ordered BaZn0.75Cd0.25OSe (Pm) was studied in PW91 (remark: doubtful: it includes the strain energy of another functional's geometry), where its energy of mixing from BaZnOSe and BaCdOSe in the Pm structure equals 2.582 meV/atom.